{"formula": "ScCu2Zn9", "sg": "P6/mmm", "xc": "r²SCAN", "interband contribution to ε2 at 3 eV": 19, "interband contribution to ε2 at 5 eV": 5.0}
{"formula": "AgAlP2O7", "sg": "P2_1/c, no. 14", "xc": "r²SCAN", "pressure coefficient of the band gap dE_g/dP [meV/GPa]": 10.6, "calculated change in band gap per unit volumetric strain [eV]": -1.17, "calculated direct-gap volume deformation potential aV [eV]": -1.38, "inverse volume compressibility [GPa]": 110}
{"formula": "KNpGeBr6", "sg": "P-31c, no. 163", "xc": "r²SCAN+rVV10", "density-of-states mass of conduction electrons [m₀]": 18, "CB effective density of states at 300 K [cm⁻³]": 1.9e+21, "CB1–CB2 separation within the CBM spin channel [eV]": 0.00, "separation between the spin-up and spin-down conduction band minima [eV]": 0.75, "DOS effective mass m*_DOS (holes) [m₀]": 19, "hole effective density of states (Nv) at 300 K [cm⁻³]": 2e+21}
{"formula": "LaRh4O8", "sg": "C2/m", "xc": "r²SCAN", "zz component of the La electric-field-gradient tensor in its principal axis system [×10²¹ V/m²]": -25.7, "La-site field-gradient asymmetry parameter": 0.15, "magnitude of CQ(La) [MHz]": 128, "highest zero-field quadrupole resonance frequency of the La nuclei [MHz]": 27.3}
{"formula": "BaAg2HfF8", "sg": "P2/m", "xc": "r²SCAN", "average Bader charge of Ag [e]": 0.80, "average Bader charge of Ba [e]": 1.73, "average Bader charge of Hf [e]": 2.91, "average Bader charge of F [e]": -0.78}
{"formula": "C26H24N6O4", "sg": "P-1, no. 2", "xc": "r²SCAN+rVV10", "density-of-states mass of conduction electrons [m₀]": 8.8, "CB effective density of states at 300 K [cm⁻³]": 6.5e+20, "energy separation to the next conduction band [eV]": 0.09, "effective mass of holes [m₀]": 21, "DOS effective mass m*_DOS (holes) [m₀]": 15, "hole effective density of states (Nv) at 300 K [cm⁻³]": 1.5e+21}
{"formula": "NaTi2I6", "sg": "C2", "xc": "HSE", "calculated band gap [eV]": 1.0}
{"formula": "MgZnSeS", "sg": "R3m, no. 160", "xc": "HSE", "calculated band gap [eV]": 3.0}
{"formula": "cesium tetradecahydrononaborate", "sg": "P-1, no. 2", "xc": "r²SCAN shifted to the HSE06 gap", "direct-transition absorption onset at α = 1 × 10⁴ cm⁻¹ [eV]": 4.74, "calculated onset energy in excess of the band gap Eg [eV]": 0.02, "direct-transition absorption onset at α = 10 × 10⁴ cm⁻¹ [eV]": 4.77, "direct-transition absorption coefficient α(589 nm) [per μm]": 0.00, "theoretical maximum power conversion efficiency of a 0.5 μm thick solar cell from direct absorption [%]": 0.0}
{"formula": "Sc2RuPt", "sg": "P4/mmm, no. 123", "xc": "r²SCAN", "average volume per atom [Å3/atom]": 17}
{"formula": "MgPt2B", "sg": "P6222", "xc": "r²SCAN", "remark": "metallic, and in good metals electrons carry most of the heat", "B/G": 7.34, "longitudinal speed of sound [km s⁻¹]": 4.07, "transverse sound velocity [km s⁻¹]": 1.38, "Debye sound velocity vD [km s⁻¹]": 1.57, "Debye temp. [K]": 190, "κ_min [W/m·K]": 0.63}
{"formula": "Mg2AgAu2", "sg": "C2/m", "xc": "r²SCAN", "bare intraband plasma frequency ħω_p [eV]": 7.68, "minimum Drude plasma frequency over polarization directions [eV]": 7.04, "−ε′/ε″ (633 nm)": 1.1, "αs (opaque sample) [%]": 21, "daylight transmission at 10 nm thickness [%]": 32, "width of the energy range where the principal components of Re ε differ in sign [eV]": 0.00}
{"formula": "D022 CrNi3", "xc": "r²SCAN", "average volume per atom [Å3/atom]": 11}
{"formula": "ZrZn2Ge2", "sg": "Cmcm", "xc": "r²SCAN", "interband contribution to ε2 at 0.5 eV": 46, "interband contribution to ε2 at 0.75 eV": 38, "interband contribution to ε2 at 1 eV": 47, "interband contribution to ε2 at 1.25 eV": 44, "interband contribution to ε2 at 1.5 eV": 37, "interband contribution to ε2 at 2 eV": 33}
{"formula": "KIn2F7", "sg": "Immm, no. 71", "xc": "r²SCAN shifted to the HSE06 gap", "static index of refraction (electronic only)": 1.47, "electronic dielectric constant": 2.16, "index of refraction n for 589 nm light": 1.48, "Δn(λ → ∞)": 0.011, "birefringence at a wavelength of 589 nm": 0.013, "Abbe number": 78}
{"formula": "NaMnSi2O6", "sg": "C2/c, no. 15", "xc": "r²SCAN+U shifted to the HSE06 gap", "direct-transition absorption onset at α = 1 × 10⁴ cm⁻¹ [eV]": 3.26, "calculated onset energy in excess of the band gap Eg [eV]": 0.31, "direct-transition absorption onset at α = 10 × 10⁴ cm⁻¹ [eV]": 3.81, "direct-transition absorption coefficient α(589 nm) [per μm]": 0.00, "theoretical maximum power conversion efficiency of a 0.5 μm thick solar cell from direct absorption [%]": 3.2}